| Crystal | System | Theory | Remark | Result |
|---|---|---|---|---|
| Si–N bond cleavage in Si(OH)3-NHSiH3 (silicon nitride cluster model) via acid hydrolysis with aqueous H3O⁺ | 3 further explicit waters, etchant at 1 mol/L, associative path | ωB97M-V/SMD//B3LYP-D4 | this method missed its lab check | relative electronic energy of the pre-reactive complex (separated reactants set to zero) -48.5 kJ mol⁻¹; ΔE‡_el (separated reactants → TS1, Si-O bond formation) -43.0 kJ mol⁻¹; electronic energy of adduct IM1 with respect to the separated reactants -60.6 kJ mol⁻¹; relative electronic energy of TS2 (H transfer, separated reactants as zero) -44.0 kJ mol⁻¹; electronic energy of the adduct intermediate IM2 with respect to the separated reactants -46.3 kJ mol⁻¹; third-step (Si–N bond scission) transition-state electronic energy relative to the reactants at infinite separation -36.1 kJ mol⁻¹ |
| aqueous oxidation of the Si-Si bond of SiH(OSiH3)(SiH3)-SiH3 (a cluster model of silicon's native oxide) by HO2⁻ | 3 further explicit waters, etchant at 1 mol/L, multistep oxidation | ωB97M-V/SMD//B3LYP-D4 | this method missed its lab check | relative electronic energy of the pre-reactive complex (separated reactants set to zero) -26.7 kJ mol⁻¹; ΔE‡_el (separated reactants → TS1, Si-O bond formation) -36.2 kJ mol⁻¹; electronic energy of the adduct intermediate relative to the separated reactants -73.0 kJ mol⁻¹; electronic energy of the second transition state relative to the separated reactants (Si-O forms, Si-Si breaks, O-O breaks and H transfer) -50.1 kJ/mol; electronic energy of the product complex relative to the isolated reactants -593.0 kJ mol⁻¹ |
| the aqueous cleavage of the Si-Si bond of Si(OH)3-SiH2OH (a cluster model of silicon) by HF2⁻ | 3 further explicit waters, etchant at 1 mol/L, associative path | ωB97M-V/SMD//B3LYP-D4 | this method missed its lab check | relative electronic energy of the pre-reactive complex (separated reactants set to zero) -68.9 kJ mol⁻¹; electronic energy of TS1 (Si–F bond formation and H transfer) relative to the separated reactants -41.1 kJ mol⁻¹; electronic energy of adduct IM1 with respect to the separated reactants -51.9 kJ mol⁻¹; relative electronic energy of TS2 (Si–Si scission, separated reactants = 0) -16.3 kJ mol⁻¹; relative electronic energy of the second intermediate (bond cleaved, new group at the center, separated reactants set to zero) -44.7 kJ mol⁻¹; electronic energy of TS3 (2 H transfers) relative to the separated reactants -26.6 kJ mol⁻¹ |
| In–O bond cleavage by F⁻ in the indium silicate cluster model In(OH)2(H2O)-OSi(OH)3 in aqueous solution | 3 further explicit waters, etchant at 1 mol/L, a path on which the metal first binds the new group | ωB97M-V/SMD//B3LYP-D4 | this method missed its lab check; includes the metal's uptake of water; the metal may hold too few waters; forms with a further bridge, which can be much lower, were left out | relative electronic energy of the pre-reactive complex (separated reactants set to zero) -98.6 kJ mol⁻¹; ΔE‡_el (separated reactants → TS1, In-F bond formation) -83.0 kJ mol⁻¹; electronic energy of the first intermediate (bond intact, new non-water ligand on the metal) relative to the separated reactants -124.2 kJ mol⁻¹; E_el(TS2, 2 H transfers) − E_el(separated reactants) -73.7 kJ mol⁻¹; E_el(INT2) − E_el(separated reactants) with the bond intact and a new non-H2O ligand on the metal -96.7 kJ mol⁻¹; third-step (In–O bond scission) transition-state electronic energy relative to the reactants at infinite separation -84.8 kJ mol⁻¹ |
| the aqueous cleavage of the Si-Si bond of Si(OH)F-Si on an edge of a ten-atom cage cut from silicon and capped with H, as on a (100) face (a cluster model of silicon) by F⁻ | 3 further explicit waters, etchant at 1 mol/L, associative path | ωB97M-V/SMD//B3LYP-D4 | this method missed its lab check | relative electronic energy of the pre-reactive complex (separated reactants set to zero) -53.6 kJ mol⁻¹; ΔE‡_el (separated reactants → TS1, Si-F bond formation) -57.5 kJ mol⁻¹; electronic energy of adduct IM1 with respect to the separated reactants -75.4 kJ mol⁻¹; relative electronic energy of the second intermediate (bond cleaved, new group at the center, separated reactants set to zero) -61.5 kJ mol⁻¹; TS3 electronic energy (H transfer, vs. free reactants) -37.8 kJ mol⁻¹; electronic energy of the product complex relative to the isolated reactants -174.8 kJ mol⁻¹ |
| Si-N bond-breaking reaction in wet etching of silicon nitride by aqueous H3PO4 plus H3O⁺ (cluster model Si(NH2)3-NH2) | 3 further explicit waters, etchant at 1 mol/L, its parts already together, associative path | ωB97M-V/SMD//B3LYP-D4 | this method missed its lab check | relative electronic energy of the pre-reactive complex (separated reactants set to zero) -119.9 kJ mol⁻¹; ΔE‡_el (separated reactants → TS1, Si-O bond formation) -115.9 kJ mol⁻¹; electronic energy of adduct IM1 with respect to the separated reactants -146.5 kJ mol⁻¹; electronic energy of the adduct intermediate IM2 with respect to the separated reactants -136.5 kJ mol⁻¹; E_el(TS2, 4 H transfers) − E_el(separated reactants) -116.9 kJ mol⁻¹; third-intermediate (adduct) electronic energy relative to the reactants at infinite separation -227.1 kJ mol⁻¹ |
| the aqueous cleavage of the Si-N bond of Si(NH2)2(OH)-NHSiH3 (a cluster model of silicon nitride) by H2SO4 | 3 further explicit waters, etchant at 1 mol/L, its parts already together, associative path | ωB97M-V/SMD//B3LYP-D4 | this method missed its lab check | relative electronic energy of the pre-reactive complex (separated reactants set to zero) -99.7 kJ mol⁻¹; electronic energy of TS1 (Si–O bond formation and H transfer) relative to the separated reactants -94.9 kJ mol⁻¹; electronic energy of adduct IM1 with respect to the separated reactants -162.7 kJ mol⁻¹; ΔE_el(TS2, Si–O formation) vs. separated reactants -127.5 kJ mol⁻¹; electronic energy of the adduct intermediate IM2 with respect to the separated reactants -155.2 kJ mol⁻¹; third-transition-state electronic energy ΔE measured from the isolated reactants (Si–O bond scission accompanied by H transfer) -129.9 kJ mol⁻¹ |
| the aqueous cleavage of the Si-O bond of Si(OH)3-OSiH3 (a cluster model of SiO2) by water | 1 further explicit water, in pure water, associative path | ωB97M-V/SMD//B3LYP-D4 | this method missed its lab check | relative electronic energy of the pre-reactive complex (separated reactants set to zero) -36.8 kJ mol⁻¹; ΔE‡_el (separated reactants → TS1, Si-O bond formation) 42.7 kJ mol⁻¹; electronic energy of the adduct intermediate relative to the separated reactants 34.3 kJ mol⁻¹; TS2 electronic energy referenced to the free reactants (Si-O bond-breaking step involving 2 H transfers) 54.6 kJ mol⁻¹; electronic energy of the product complex relative to the isolated reactants -18.8 kJ mol⁻¹ |